Task: estimate the LDA result for a sheet of WMoS2Se2 (space group Cm) (1-layer slab) (remark: doubtful).
Answer: electron affinity 3.9 eV

Task: estimate the HSE06@PBE result for the (110) surface of HfSiO4 (space group F-43m) (5.8 Å film).
Answer: electron affinity 4.0 eV

Q: What does PBEsol give for the (11-20) surface of Ga5PAs2Sb2 (space group R3m) (6.2 Å film)?
A: The electron affinity is 4.8 eV.

Q: What does PBEsol give for CdHg2Se3 (11-20) (space group P3m1) (slab thickness = 4.3 Å)?
A: The electron affinity is 4.1 eV.

Q: What does PBE+D3(BJ) give for a sheet of MgSbSe3 (space group R-3) (2L)?
A: The electron affinity is 4.9 eV.

Q: What does PBE give for the (1 1 0) surface of CuAlTe2 (copper aluminum telluride) (space group I-42d) (slab thickness = 4.3 Å)?
A: The electron affinity is 3.6 eV.

Q: What does HSE06 give for a sheet of PtSe2 (platinum(IV) selenide)?
A: The electron affinity is 4.2 eV.

Task: estimate the PBEsol result for CaCuP (11-20) (space group P63/mmc) (slab thickness = 8.0 Å).
Answer: electron affinity 2.9 eV

Q: What does RPBE give for YSc2InN4 (1 0 0) (space group I-4m2) (slab thickness = 4.6 Å)?
A: The electron affinity is 2.0 eV.

Task: estimate the PBEsol result for a (0001) film of CaMg2Sb2 (about 8 Å thick, with Cd for the outermost Mg).
Answer: electron affinity 3.5 eV

Q: What does r²SCAN+rVV10 give for a sheet of SnPb3O4 (space group I4mm) (3L) (remark: doubtful)?
A: The electron affinity is 1.9 eV.

Task: estimate the LDA result for a sheet of In12TeSe10S.
Answer: electron affinity 4.4 eV